Calculated properties

When CaEu2UO6 (space group P21/c) is calculated with HSE06, the calculated E_gap is 0.11 eV.
We ran r²SCAN+rVV10 on C4H14CaN2O7 (space group No. 2) and found that its 2p-projected electron count per C site in the occupied bands is 2.3, its normalized first moment of the occupied C 2p projected density of states about the VBM is -5.19 eV, its 2p-projected electron count per O site in the occupied bands is 4.9, its normalized first moment of the occupied O 2p projected density of states about the VBM is -3.19 eV, its 2p-projected electron count per N site in the occupied bands is 4.1 and its normalized first moment of the occupied N 2p projected density of states about the VBM is -3.86 eV.
We ran r²SCAN+rVV10 shifted to the HSE06 gap on C9H10AgNO2 (space group No. 4) and found that its refractive index extrapolated to infinite wavelength is 1.77, its electronic contribution to the dielectric constant is 3.14, its n at 589 nm is 1.81, its long-wavelength refractive-index anisotropy is 0.122, its birefringence at a wavelength of 589 nm is 0.136 and its Abbe no. is 30.
We ran r²SCAN+U+rVV10 on KCrVBr6 (space group No. 163) and found that its mean K Bader volume is 22.1 Å³, its mean Cr Bader volume is 10.3 Å³, its mean V Bader volume is 12.0 Å³ and its mean Br Bader volume is 37.1 Å³.
When Ac2ZnMnO6 (space group No. 12) is calculated with r²SCAN+U, the V/N is 12.3 Å3/atom.
When Na2Er2B2TeO10 (space group No. 14) is calculated with r²SCAN shifted to the HSE06 gap, the index of refraction at 589 nm for light polarized 7° from the c-axis is 1.76, the refractive index for 589 nm light polarised parallel to the b-axis is 1.77 and the n(589 nm) nearly ⊥ bc is 1.78.
When In2CrZr2Se6 (space group No. 12) is calculated with r²SCAN+rVV10, the first-neighbor distance r(Cr–Se) is 2.59 angstrom, the first-neighbor distance r(Zr–Se) is 2.68 angstrom and the first-neighbor distance r(In–Se) is 3.11 angstrom.
When alpha-BaZn2P2 is calculated with r2SCAN, the 5p-projected electron count per Ba site in the occupied bands is 6.0, the normalized first moment of the occupied Ba 5p projected density of states about the VBM is -13.63 eV, the 3d-projected electron count per Zn site in the occupied bands is 10, the normalized first moment of the occupied Zn 3d projected density of states about the VBM is -7.42 eV, the 3p-projected electron count per P site in the occupied bands is 4.8 and the normalized first moment of the occupied P 3p projected density of states about the VBM is -2.75 eV.
We ran r²SCAN+rVV10 on Rh2SbTe2 (space group P63/mmc) and found that its ε_1 at 633 nm is -6.2 and its imaginary permittivity ε″ at 633 nm is 16.
We ran HSE06 on Fe2SbS3 (space group No. 6) and found that its calculated E_gap is 0.00 eV.
We ran r2SCAN on TaIr (space group P21/m) and found that its interband contribution to ε_2 at 3 eV is 21 and its interband contribution to ε_2 at 5 eV is 17.
When Hf3Zn3C (space group No. 227) is calculated with r2SCAN, the formation energy from the elements is -0.54 eV per atom.
When Sr2Pt6GeSi (space group No. 12) is calculated with r2SCAN, the ⟨q_Bader⟩(Sr) is 1.48 e, the ⟨q_Bader⟩(Pt) is -0.80 e, the ⟨q_Bader⟩(Ge) is 0.49 e and the ⟨q_Bader⟩(Si) is 1.38 e.
We ran r²SCAN+U on Li2FeSiO4 (space group Pmn21) and found that its stiffness matrix element C44 is 36.4 GPa, its stiffness matrix element C55 is 49.6 GPa and its stiffness matrix element C66 is 48.3 GPa.
When K3Ir2H9 (space group No. 194) is calculated with r²SCAN shifted to the HSE06 gap, the photon energy hν at the 1 per micron onset of direct absorption is 3.60 eV, the calculated onset–gap separation (E_onset − E_gap) is 0.09 eV, the photon energy hν at the 10 per micron onset of direct absorption is 5.51 eV, the α_dir(589 nm) is 0.00 per μm and the ideal PCE at 0.5 μm absorber thickness (direct transitions only) is 0.9 %.
When ReTeS (space group F-43m) is calculated with r2SCAN, the ⟨q_Bader⟩(Re) is 0.75 e, the ⟨q_Bader⟩(Te) is -0.18 e and the ⟨q_Bader⟩(S) is -0.58 e.
When PbSiO3 (space group No. 13) is calculated with HSE06, the calculated minimum vertical gap between the valence and conduction bands is 4.26 eV, the calculated band gap with SOC is 4.03 eV and the calculated lowest direct energy gap with spin–orbit effects is 4.06 eV.
When BaCa2Ge3O9 (space group P-1) is calculated with r2SCAN, the K_0 is 80 GPa.
We ran HSE06 on La5Bi4Sb (space group No. 87) and found that its calculated band gap with SOC is 0.00 eV.
When ScMgB4 (space group P6/mmm) is calculated with r2SCAN, the mean imaginary part of the interband dielectric function from 800 to 2500 nm is 8.2.
We ran r²SCAN+rVV10 on Cs4CmO4 (space group No. 12) and found that its calculated E_gap is 0.74 eV.
When NiCo2O6 (space group No. 64) is calculated with HSE06, the calculated minimum vertical gap between the valence and conduction bands is 2.37 eV.
We ran r²SCAN shifted to the HSE06 gap on spinel MnSc2S4 and found that its refractive index extrapolated to infinite wavelength is 2.50, its electronic contribution to the dielectric constant is 6.24, its n at 589 nm is 2.69, its photon energy hν at the 1 per micron onset of direct absorption is 2.89 eV, its calculated onset–gap separation (E_onset − E_gap) is 0.54 eV and its photon energy hν at the 10 per micron onset of direct absorption is 3.45 eV.
We ran r2SCAN on Hf3Pt2Si3 (space group No. 63) and found that its interband contribution to ε_2 at 0.5 eV is 27, its interband contribution to ε_2 at 0.75 eV is 26, its interband contribution to ε_2 at 1 eV is 26, its interband contribution to ε_2 at 1.25 eV is 25, its interband contribution to ε_2 at 1.5 eV is 22 and its interband contribution to ε_2 at 2 eV is 19.
We ran r2SCAN on Pd5Cu2Au5 (space group No. 12) and found that its L* is 81, its CIELAB a* (+ red, − green) is 1, its b* is 6 and its CIELAB chroma is 6.
When LaPd3O4 (space group Pm-3n) is calculated with r2SCAN, the ⟨q_Bader⟩(La) is 2.11 e, the ⟨q_Bader⟩(Pd) is 0.69 e and the ⟨q_Bader⟩(O) is -1.05 e.
We ran r2SCAN on Cu3ZnSi (space group No. 166) and found that its D(E_F) is 0.25 per eV per atom.
We ran r²SCAN+rVV10 on CsRbAuAs (space group Ama2) and found that its effective electron mass in the a direction is 0.39 m0, its effective mass of electrons along the crystallographic b axis is 0.55 m0 and its effective mass of electrons along the crystallographic c axis is 0.69 m0.
We ran r²SCAN+rVV10 on CaLa3Y2Se6 (space group No. 12) and found that its first-neighbor distance r(Y–Se) is 2.88 angstrom, its first-neighbor distance r(Ca–Se) is 2.89 angstrom and its first-neighbor distance r(La–Se) is 3.04 angstrom.
We ran r2SCAN on ScHfSb (space group No. 139) and found that its L* is 71, its CIELAB a* (+ red, − green) is 7, its b* is 5 and its CIELAB chroma is 9.
We ran r²SCAN+U+rVV10 on GaTiSnCl6 (space group C2) and found that its effective density of states for holes at room temperature is 4.4e+19 per cm³, its VB1–VB2 splitting in the spin channel of the VBM is 1.00 eV and its absolute VBM↑–VBM↓ separation is 0.62 eV.
We ran r²SCAN+rVV10 on La6IrP2Se3 (space group No. 12) and found that its principal EFG component V_zz at the P site is 0.78 ×10²¹ V/m² and its EFG asymmetry parameter η at the P site is 0.82.